[r2SCAN] Ca3PdAg2 (space group P4/mmm): zz component of the Pd electric-field-gradient tensor in its principal axis system = -1.22 ×10²¹ V/m², Pd quadrupolar asymmetry parameter η_Q = 0.00, magnitude of C_Q(Pd) = 19.5 MHz, highest Pd NQR frequency = 5.86 MHz, zz component of the Ag electric-field-gradient tensor in its principal axis system = 0.86 ×10²¹ V/m², Ag quadrupolar asymmetry parameter η_Q = 0.00
[r2SCAN+rVV10] InGa5I6 (space group C2/m): formation energy = -0.30 eV per atom
[r2SCAN] TaW8Mo3 (space group C2/m): mean Ta Bader volume = 14.1 Å^3, mean W Bader volume = 16.6 Å^3, mean Mo Bader volume = 15.0 Å^3
[r2SCAN] CaMn3N3 (space group P2_1/m): calcium 3d density of states at the Fermi energy per eV per calcium atom = 0.053, manganese 3d density of states at the Fermi energy per eV per manganese atom = 0.34, nitrogen 2p density of states at the Fermi energy per eV per nitrogen atom = 0.17
[r2SCAN] Zr4NiSi4 (space group C2/m): plasma energy ħω_p = 3.15 eV, Fermi-surface rms average of v_F = 3.30 ×10⁵ m/s, electrical resistivity times electron MFP = 18.0 ×10⁻¹⁶ Ω m², minimum plasma frequency = 2.72 eV, ħω_p (max) = 3.72 eV, ρλ product along the best axis = 12.9 ×10⁻¹⁶ Ω m²
[r2SCAN+rVV10] BaAg2SiTe3Se (space group P1): compression modulus = 32 GPa
[r2SCAN] antiperovskite Mn3InN: magnitude of C_Q(In) = 44.2 MHz, highest In NQR frequency = 7.37 MHz, zz component of the N electric-field-gradient tensor in its principal axis system = -0.08 ×10²¹ V/m², N quadrupolar asymmetry parameter η_Q = 0.00, magnitude of C_Q(N) = 0.041 MHz, highest N NQR frequency = 0.031 MHz
[r2SCAN] TmRhB4 (space group Pbam): colour parameter L* = 71, CIELAB a* = 2, colour coordinate b* = -1, C* = 2
[r2SCAN+rVV10 shifted to the HSE06 gap] C18H10FeN6Ni (space group Pnnm): n_∞ = 1.91, optical permittivity ε_opt = 3.65, n(589 nm) = 1.99, birefringence Δn at long wavelengths = 0.283, birefringence Δn at 589 nm = 0.313, Abbe number = 14
[r2SCAN] V4WRu (space group Cmmm): mean Bader effective charge Q_B of V = 0.56 e, mean Bader effective charge Q_B of W = -0.81 e, mean Bader effective charge Q_B of Ru = -1.44 e
[r2SCAN+rVV10] C13H11CuNO4 (space group Cc): effective mass of holes at 14° to the a-axis = 19 m0
[r2SCAN] Ca2AgAu (space group Pmc2_1): elastic tensor component C44 = 17.3 GPa, elastic tensor component C55 = 26.7 GPa, elastic tensor component C66 = 25.2 GPa
[r2SCAN+U] FeAlW2O8 (space group P-1): average volume per atom = 10.4 Å³ per atom
[r2SCAN] CsBiO3 (space group R-3): energy separation ΔE to the next valence band = 0.00 eV
[r2SCAN] La2Rh2Sb (space group Immm): average volume per atom = 23.3 Å³ per atom
[r2SCAN] TiPt2 (space group Immm): calculated electronic band gap = 0.00 eV
[r2SCAN] YPdAl11 (space group C2/m): hyperbolic bandwidth = 0.00 eV, ⟨ε_2^inter⟩ (800–2500 nm) = 88
[HSE06] RbYTe2O8 (space group C2/c): calculated electronic band gap = 3.89 eV
[r2SCAN] MgAgIn2 (space group R-3m): plasma energy ħω_p = 6.94 eV, Fermi-surface rms average of v_F = 10.8 ×10⁵ m/s, electrical resistivity times electron MFP = 11.8 ×10⁻¹⁶ Ω m², minimum plasma frequency = 5.57 eV, ħω_p (max) = 7.53 eV, ρλ product along the best axis = 10.4 ×10⁻¹⁶ Ω m²
[r2SCAN] YTa2Pd9 (space group P4/mmm): yttrium 4d density of states at the Fermi energy per eV per yttrium atom = 0.16, tantalum 5d density of states at the Fermi energy per eV per tantalum atom = 2.75, palladium 4d density of states at the Fermi energy per eV per palladium atom = 0.27
[r2SCAN] Ti3Sb (space group I4/mcm): n(Ti 3d) per atom summed over filled states = 3.0, occupied Ti 3d band centre relative to E_F = -1.26 eV, n(Sb 5s) per atom summed over filled states = 1.5, occupied Sb 5s band centre relative to E_F = -10.34 eV, n(Sb 5p) per atom summed over filled states = 3.8, occupied Sb 5p band centre relative to E_F = -3.76 eV
[r2SCAN] Co3CrN4 (space group I-42m) (remark: metallic, and in good metals electrons carry most of the heat): ratio of bulk to shear moduli (K/G) = 3.18, longitudinal sound velocity v_L = 6.36 km/s, transverse acoustic velocity = 2.99 km/s, mean sound speed = 3.37 km/s, θ_Debye = 466 K, minimum phonon thermal conductivity = 1.5 W m-1 K-1
[r2SCAN+U] BiNiB3O7 (space group Aem2): shear modulus = 106 GPa, modulus of elasticity = 260 GPa, lateral contraction ratio ν = 0.23, crystal density = 6.20 g/cc, bulk modulus B = 160 GPa, universal anisotropic index = 0.22
[r2SCAN] Ca2NiRhGe2 (space group P-4m2): magnitude of C_Q(Ge) = 4.61 MHz, highest Ge NQR frequency = 0.710 MHz